Calculated properties

polar orthorhombic HfO₂ [Pca2₁, No. 29], vacancy–Si complex (V_O–Si_Hf), charge -3, spin 1/2, on the O site with 3 Hf at a mean 2.10 Å, about C1 symmetry, nucleus: Si with 2 O at 1.76 to 1.79 Å and 2 Hf at 2.59 to 2.83 Å, part of the defect and with the most spin | r2SCAN on HSE06 geometries (remark: the electron may be partly the host's own) | Voronoi atomic spin population ρ: 0.270 electrons